Computed values

hybrid DFT (HSE06) predicts that N on O's site next to Ti on Zr's site in monoclinic ZrO2 (P21/c) (in its lowest form at each charge) (remark: the supercell may bias an open shell's anisotropy; a charge isn't stable at this strain; not checked against measurements) has a ΔE_f (q = +2, E_F = E_VBM) at a hydrostatic volume change ΔV/V_0 = +1.5% of 38 meV and a change in defect formation energy at +2% biaxial strain in the (001) plane for charge state +2, with the Fermi level at the VBM of 168 meV.